Calculated properties

SCAN run on NdAlGe (I41md) finished: longitudinal speed of sound = 5.14 km/s, transverse speed of sound = 3.08 km/s, Debye temperature = 361 K
r2SCANh run on tetragonal Mn2B (I4/mcm) finished: formation energy = 0.0 eV/atom [measured: formation enthalpy -91.6 kJ/mol (tetragonal, 298 K)]
rev-vdW-DF2 run on CaMg2Bi2 (P-3m1) finished: formation energy = -0.6 eV/atom
DFT-r2SCAN run on Nb3Au (Pm-3n) finished: lattice constant a = 5.217 Å [measured: a = 5.203 Å (A15, arc-melted, annealed in vacuum 1 week at 1400 C)]